Simulation summary

Cs2CaH2F2 (space group I4/mmm, #139) | DFT (PBEsol) | formation energy from the elements: -1.83 eV atom⁻¹
HfPdGa2 (space group P4/mmm, #123) | hybrid DFT (HSE06) | formation energy from the elements: -0.63 eV atom⁻¹
MgCd2AsClI2 (space group Pm, #6) | DFT (r2SCAN) | formation energy from the elements: -0.92 eV atom⁻¹
ordered Bi2Te0.5Se2.5 (space group Cm, #8) | DFT-LDA | formation energy from the elements: -0.31 eV atom⁻¹
La4TeSe3Cl4 (space group Fmm2, #42) | rVV10 | formation energy from the elements: -2.17 eV atom⁻¹
silver aluminum oxide (AgAlO2) (space group I-42d, #122) | BLYP | formation energy from the elements: -2.13 eV atom⁻¹
RuPt2Ag (space group P4/mmm, #123) | DFT-LDA (remark: doubtful: it includes the strain energy of another functional's geometry) | formation energy from the elements: 0.04 eV atom⁻¹
lithium hexafluorotitanate (Li2TiF6) (space group P-31m, #162) | hybrid DFT (HSE06) | formation energy from the elements: -3.40 eV atom⁻¹
K2AsF5 (space group I4mm, #107) | rSCAN | formation energy from the elements: -2.65 eV atom⁻¹
K2MnCl4Br2 (space group I4/mmm, #139) | DFT (r2SCAN) | formation energy from the elements: -1.64 eV atom⁻¹
Y2IrPdC (space group P4/mmm, #123) | r2SCAN+SOC | formation energy from the elements: -0.79 eV atom⁻¹
Cd2Y (space group Fd-3m, #227) | mBEEF | formation energy from the elements: -0.38 eV atom⁻¹
Rh2In3 (space group P-3m1, #164) | PET-OMat-S (machine-learned potential) | formation energy from the elements: -0.36 eV atom⁻¹
LiY2O3H (space group Immm, #71) | mBEEF (remark: doubtful: it includes the strain energy of another functional's geometry) | formation energy from the elements: -2.84 eV atom⁻¹
V3Pd (space group Cmmm) | DFT (r2SCAN) | formation energy from the elements: -0.12 eV atom⁻¹
Sc2RhAu (space group P4/mmm, #123) | DFT (r2SCAN) | formation energy from the elements: -0.96 eV atom⁻¹